Simulation summary

Crystal; Functional; Remark; Base-10 logarithm of the forward reaction rate constant in s⁻¹ at 200 °C; Base-10 logarithm of the forward reaction rate constant in s⁻¹ at 300 °C; Base-10 logarithm of the forward reaction rate constant in s⁻¹ at 400 °C; Common logarithm of the rate constant of the back reaction in s⁻¹ per site, at 300 °C and unit coverages; log10 of the reactive sticking coefficient at 300 °C
reaction Ti(N(CH3)2)3(Cp)* → Ti(CH3NCH2)(N(CH3)2)2(Cp)* + H* on Si-terminated TiSi(210) (axes b < c < a); harmonic transition-state theory on optB88-vdW//rev-vdW-DF2; the same calculation in rev-vdW-DF2 missed its lab check on barriers; 4.4; 5.8; 6.8; 8.9; -2.3